Computed values

compound; symmetry; theory; real part of the refractive index for E ∥ a at 589 nm; refractive index at 589 nm for light polarized along b; index of refraction for c-polarized light (589 nm)
RbCuMgF6; Imma; r2SCAN shifted to the HSE06 gap; 1.58; 1.64; 1.57
RbTiBr5; Imm2; r2SCAN+rVV10 shifted to the HSE06 gap; 2.02; 1.89; 1.90